Simulation summary

Ba6As2PN (space group P2_1/c) | r2SCAN+rVV10 shifted to the HSE06 gap | refractive index at long wavelengths: 2.76 | electronic permittivity: 7.64 | refractive index at 589 nm: 3.55 | birefringence at long wavelengths: 0.095 | birefringence at 589 nm: 0.240 | onset of direct absorption at 1 per μm: 1.79 eV